Calculated properties

Q: What does HSE06 hybrid DFT give for the hexagonal MnNiSn (11-20) surface [P63/mmc] (film thickness 8.6 Å)?
A: The computed Eg is 0.0 eV.

Task: estimate the HSE06 hybrid DFT result for the tetragonal BaZrIr (100) surface [P4/nmm] (film thickness 9.3 Å).
Answer: computed Eg 0.0 eV